## orthorhombic Ca(N<sub>3</sub>)<sub>2</sub> (No. 70), O incorporated on the N sublattice (O<sub>N</sub>), 32h site at (0.03, 0.31, 1.0)
HSE results
(1+/0) charge transition level above the VBM: 1.94 eV
(1+/0) charge transition level below the CBM: 2.82 eV
(0/1-) charge transition level above the VBM: 2.82 eV
(0/1-) charge transition level below the CBM: 1.95 eV

## paracelsian-type SrGa<sub>2</sub>Si<sub>2</sub>O<sub>8</sub>, vacancy on the Sr sublattice (V<sub>Sr</sub>), at the defect's most favorable μ limit
r²SCAN with HSE06 band edges results
remark: further charges may be stable
energy of formation for net charge -1 with the electron chemical potential at the VBM: 6.25 eV
energy of formation for net charge -2 with the electron chemical potential at the VBM: 8.69 eV